DFT results

Crystal  Space group  Method  Remark  Result
ZnIrNi2Sc4  R-3m  r²SCAN  metallic, and in good metals electrons carry most of the heat  bulk-to-shear modulus ratio 2.24; longitudinal wave velocity 5.19 km s⁻¹; speed of sound (transverse waves) 2.74 km s⁻¹; average elastic wave velocity v_m 3.07 km s⁻¹; T_Debye 358 K; minimal lattice thermal conductivity (k_min) 0.91 W/mK
jadarite (LiNaHSiB3O8)  -  r²SCAN  -  elastic constant C44 33.8 GPa; elastic constant C55 44.5 GPa; elastic constant C66 30.0 GPa; elastic constant C15 5.5 GPa; elastic constant C25 3.8 GPa; elastic constant C35 16.6 GPa
CuTa5S  F-43m  r²SCAN  -  reflectivity for light of wavelength 450 nm 50 %; reflectivity for light of wavelength 550 nm 49 %; reflectivity for light of wavelength 633 nm 53 %; reflectivity for light of wavelength 650 nm 53 %
PtNaCsSb2  Cmcm  r2SCAN+rVV10  -  formation energy per atom -0.55 eV/atom